Crystal & Space group & Case & Method & Remark & Result \\
\hline
Cu2AlGaSe4 & I-4 & - & HSE06 & - & ΔEf -0.73 eV/atom \\
SeBr3 & Cm & - & HSE06+D3 & doubtful & direction-averaged hole mass mh (harmonic mean) 3.051 mₑ \\
C2H9N4O4Sb & Cc, no. 9 & - & SevenNet-0+D3(BJ) (machine-learned potential) & - & lowest zone-center optical phonon frequency (negative if imaginary) 29.56 1/cm \\
BaZnAlGa2 & Imm2, no. 44 & - & HSE12s & - & volume per atom 22.6 Å³/atom \\
Tl2BiO5 & C2/c & -0.75% uniaxial strain along [100] & PBEsol & - & electronic DOS in a window of about ±0.4 eV centered on the Fermi energy 0.209 states/eV per atom; strain energy 0.162 meV atom⁻¹; stress along the uniaxial loading direction (positive for tension) -0.344 GPa \\
K2CeCu2S4 & C2/m & - & PET-OMat-S (machine-learned potential) & - & volume per atom 22.9 Å³/atom \\
W2IrPtNi2 & P4mm, no. 99 & - & HLE17 & - & theoretical band gap 0.00 eV \\
B2Al5P7 & R3m, no. 160 & - & PET-OMAD-S (machine-learned potential) & - & shear modulus (VRH average) 49.56 GPa; Young's modulus (Voigt–Reuss–Hill average) 126.6 GPa; second-order elastic constant C11 156.1 GPa; second-order elastic constant C12 58.98 GPa; second-order elastic constant C13 54.52 GPa; second-order elastic constant C33 211.5 GPa \\
Na2SrSe2 & P-3m1 & -1% biaxial strain in the (11-20) plane & PBEsol & - & electron band mass 0.22 mₑ \\
AgCu2Sb4 & R-3m, no. 166 & - & PET-OMat-S (machine-learned potential) & - & ΔEf 0.09 eV/atom \\
xenon (Xe) & Fm-3m, no. 225 & R-3m before relaxation & LDA & doubtful: it includes the strain energy of another functional's geometry & energy relative to fcc 0.08 meV atom⁻¹ \\
Li4YSc3Te8 & C2/m, no. 12 & - & PBEsol & - & transverse elastic wave velocity in the polycrystal 2.372 km s⁻¹; Debye temperature ΘD from the average sound velocity 266.7 K \\